1. Ge3Si5 in P-4m2, under biaxial strain of +1.2% in the (110) plane: rev-vdW-DF2 calculated minimum direct band gap 0.586 eV
2. MgHf2Au3 in P4/mmm, at 2.5 GPa: DFT-PBEsol volume per atom 17.9 A^3/atom